{"formula": "monoclinic HfO2", "sg": "P2_1/c", "case": "Si–Ca complex (Si_Hf–Ca_Hf), charge -1, spin 1/2, about C1 symmetry, nucleus: Hf with 7 O at 2.05 to 2.23 Å, 3.1 Å from the atom with the most spin", "xc": "r2SCAN on HSE06 geometries", "remark": "this charge is never the stable one", "Voronoi spin population of the atom [electrons]": -0.004}